[DFT-r2SCAN] RaPtBr6 (R-3m) (remark: doubtful): average electron effective mass = 0.41 m₀
[DFT-PBEsol] ZrSHCl (R3m): average electron effective mass = 0.95 m₀
[r2SCAN+rVV10] TiSn4S5Se5 (Cm): average electron effective mass = 1.74 m₀
[DFT-r2SCAN] Pb2CdO2I2 (C2/m) (remark: doubtful): average electron effective mass = 0.45 m₀
[DFT (LDA)] Ge6SnSe8 (R-3), free-standing 2D crystal, 1L nanosheet: average electron effective mass = 0.37 m₀
[PBEsol+D3(BJ)] Cs2MgSnTe4 (I-42m): average electron effective mass = 0.50 m₀
[rVV10] HgTeCl (P-1), free-standing 2D crystal, 3-layer: average electron effective mass = 0.15 m₀
[rev-vdW-DF2] V2SeS3H2 (Pm) (remark: doubtful): average electron effective mass = 0.90 m₀
[DFT-PBEsol] Mg2Cd3SeTe4 (R3m): average electron effective mass = 0.09 m₀
[DFT-PBEsol] La10N2O4Se7S (Cm): average electron effective mass = 1.20 m₀
[DFT-PBEsol] CsRbY2Se4 (P-6m2): average electron effective mass = 0.50 m₀
[DFT-r2SCAN] KMnCl3 (P4/mbm) (remark: not the ground state; doubtful): average electron effective mass = 1.32 m₀